Formula & Symmetry & System & Functional & Result \\
\hline
NiP$_{2}$ & Pnnm & on the lattice of NiAs2 & mBEEF & density of states within about 0.2 eV of the Fermi level 0.329 states/eV per atom \\
MgBi$_{2}$HfO$_{6}$ & R3 & - & DFT-r2SCAN & computed band gap 3.54 eV \\
BaAgZn$_{2}$ & R-3m & - & OFR2 & density of states within about 0.2 eV of the Fermi level 0.666 states/eV per atom; mean Fermi velocity 5.068 10⁵ m/s \\
MnIrCoGe & F-43m & at 3 GPa & DFT-PBEsol & net magnetic moment 1.25 μB per atom \\